{"formula": "thermal ALD of W on W(110) using W(C6H6)2 and O3", "case": "doses: 10 Pa for 2 s then 100 Pa for 10 s, with 5 s purges", "xc": "a mean-field microkinetic model on r2SCAN+rVV10//rev-vdW-DF2 (worse than guessing on published processes)", "remark": "this model missed its lab check; the growth of metal is probably false, as such processes give oxides; the model has no sink for the precursor's carbon, so any that stays limits growth; saturation is unsure, as dense layers rebuild the surface; no growth of W, with solid WO3 favoured; that may be false, as this functional puts deposition too far uphill; the lack of growth may be false, as a ligand can't leave in the model", "net GPC (W, 100 °C) [atoms/nm²]": 0.00}